Relaxed structures from a DFT study of one impact of a neutral 50 eV Ar atom on bare TiN(100); incident along the normal, on a line that passes 1.08 Å from N at the top and 1.12 Å from Ti 0.2 Å below the top

They can include metastable forms, forms that only their symmetry keeps from distorting, and reference structures, such as a clean host or a free molecule. Many lattices were held, and may come from another functional. Learned potentials proposed many of the starting structures, and made any amorphous part.

A slab after an impact (100 N and 100 Ti atoms), relaxed in r2SCAN with the first 40 atoms held:
200
Lattice="12.673 4.2243 0 -4.2243 12.673 0 0 0 22.5" pbc="T T F"
N 0 0 2
Ti 0 2.112 2
N 2.112 2.112 2
Ti 4.224 2.112 2
N 6.337 2.112 2
N 0 4.224 2
Ti 2.112 4.224 2
N 4.224 4.224 2
Ti 6.337 4.224 2
N 8.449 4.224 2
Ti 10.561 4.224 2
N -2.112 6.337 2
Ti 0 6.336 2
N 2.112 6.337 2
Ti 4.224 6.336 2
N 6.337 6.337 2
Ti 8.449 6.336 2
N 10.561 6.337 2
Ti -2.112 8.449 2
N 0 8.449 2
Ti 2.112 8.449 2
N 4.224 8.449 2
Ti 6.337 8.449 2
N 8.449 8.449 2
Ti 10.561 8.449 2
N -2.112 10.561 2
Ti 0 10.561 2
N 2.112 10.561 2
Ti 4.224 10.561 2
N 6.336 10.561 2
Ti 8.449 10.561 2
Ti -2.112 12.673 2
N 0 12.673 2
Ti 2.112 12.673 2
N 4.224 12.673 2
Ti 6.336 12.673 2
N 8.449 12.673 2
Ti 4.224 14.785 2
N 6.336 14.785 2
Ti 8.449 14.785 2
N 0.001 2.114 4.03
N 4.224 2.114 4.032
N 2.112 4.221 4.031
N 6.337 4.225 4.023
N 10.559 4.226 4.002
N 0.001 6.335 4.03
N 4.222 6.335 4.029
N 8.45 6.337 4.025
N -2.11 8.449 4.027
N 6.337 8.446 4.032
N 10.562 8.445 4.026
N 2.111 8.451 4.029
N -0.001 10.559 4.03
N 4.224 10.564 4.029
N 8.449 10.56 4.03
N -2.112 12.672 4.032
N 2.113 12.672 4.033
N 6.336 12.676 4.028
N 4.227 14.783 4.005
N 8.448 14.784 4.018
Ti 2.104 2.103 4.07
Ti 6.341 2.113 4.077
Ti 0.001 4.23 4.069
Ti 4.221 4.223 4.071
Ti 8.45 4.225 4.09
Ti 12.671 4.225 4.091
Ti -2.108 6.336 4.07
Ti 2.111 6.338 4.073
Ti 6.331 6.337 4.069
Ti 10.571 6.328 4.077
Ti 0.004 8.441 4.073
Ti 4.224 8.447 4.073
Ti 8.449 8.453 4.066
Ti -2.114 10.57 4.071
Ti 2.115 10.559 4.07
Ti 6.333 10.56 4.069
Ti 0.003 12.675 4.067
Ti 4.225 12.674 4.077
Ti 8.447 12.666 4.065
Ti 6.34 14.793 4.088
Ti 10.549 4.228 6.132
Ti 4.218 14.776 6.129
N 0.003 0 6.175
Ti -0.002 2.128 6.207
N 2.108 2.11 6.175
Ti 4.227 2.116 6.19
N 6.342 2.115 6.173
N -0.002 4.226 6.169
Ti 2.121 4.211 6.19
N 4.223 4.222 6.165
Ti 6.325 4.227 6.189
N 8.442 4.223 6.166
N -2.111 6.334 6.164
Ti -0.01 6.324 6.182
N 2.109 6.34 6.169
Ti 4.226 6.324 6.188
N 6.334 6.339 6.161
Ti 8.45 6.349 6.185
N 10.561 6.331 6.178
Ti -2.111 8.45 6.185
N 0.002 8.443 6.167
Ti 6.35 8.45 6.18
N 8.449 8.449 6.163
Ti 10.546 8.443 6.19
Ti 2.107 8.458 6.183
N 4.221 8.452 6.17
N -2.11 10.563 6.167
Ti -0.007 10.57 6.188
N 2.117 10.562 6.17
Ti 4.234 10.579 6.193
N 6.337 10.559 6.164
Ti 8.451 10.557 6.177
Ti -2.092 12.679 6.197
N 0.007 12.68 6.17
Ti 2.109 12.674 6.196
N 4.222 12.682 6.173
Ti 6.339 12.665 6.183
N 8.455 12.667 6.157
N 6.339 14.784 6.173
Ti 8.461 14.769 6.188
Ti 8.503 4.185 8.247
Ti 12.62 4.217 8.217
Ti 8.464 12.677 8.25
N -0.012 2.098 8.314
Ti 2.077 2.096 8.292
N 4.225 2.12 8.291
Ti -0.017 4.209 8.279
N 2.095 4.225 8.29
Ti 4.199 4.228 8.264
N 6.329 4.233 8.271
N 10.569 4.219 8.297
Ti -2.097 6.336 8.268
N 0.003 6.332 8.286
N 4.213 6.331 8.284
N 8.441 6.338 8.27
Ti 10.574 6.276 8.296
Ti 2.112 6.353 8.268
Ti 6.31 6.352 8.259
Ti 0 8.449 8.265
N 6.343 8.445 8.278
N 10.552 8.435 8.291
N -2.103 8.45 8.272
N 2.106 8.457 8.285
Ti 4.215 8.453 8.267
Ti 8.461 8.459 8.262
Ti 6.31 10.537 8.264
Ti -2.108 10.573 8.272
N 0.016 10.573 8.285
Ti 2.136 10.559 8.275
N 4.229 10.581 8.291
N 8.446 10.562 8.275
N -2.105 12.674 8.295
Ti 0.011 12.687 8.27
N 2.124 12.681 8.297
Ti 4.233 12.721 8.28
N 6.348 12.669 8.274
Ti 2.154 14.79 8.283
N 4.228 14.787 8.317
Ti 6.312 14.843 8.267
N 8.453 14.781 8.272
Ti 6.304 4.235 10.245
Ti 8.446 6.363 10.244
Ti 4.208 2.134 10.277
Ti -0.05 2.232 10.323
Ti 2.113 4.199 10.279
N 8.335 4.329 10.256
Ti -0.013 6.324 10.277
Ti 4.195 6.328 10.276
Ti 6.352 8.438 10.272
Ti 10.52 8.445 10.28
Ti -2.08 8.464 10.26
Ti 2.094 8.479 10.282
Ti -0.009 10.573 10.273
Ti 4.246 10.575 10.284
Ti 8.461 10.561 10.259
Ti -1.989 12.687 10.291
Ti 2.118 12.695 10.288
Ti 6.358 12.662 10.252
Ti 8.495 14.645 10.255
N 6.461 14.723 10.292
N -2.11 6.336 10.441
N 2.112 6.348 10.444
N 6.316 6.356 10.427
N 4.217 8.455 10.446
N 8.439 8.466 10.446
N 2.124 10.56 10.45
N 6.329 10.554 10.436
N 0.012 12.682 10.448
N 8.457 12.653 10.421
N 2.07 2.078 10.486
N 6.341 2.132 10.459
N -0.011 4.234 10.458
N 4.211 4.234 10.452
N 10.555 6.288 10.526
N 0.013 8.442 10.451
N -2.124 10.588 10.483
N 4.237 12.684 10.479
Ti 4.269 14.816 10.681
Ti 10.265 4.065 10.827
N 5.111 15.74 12.067
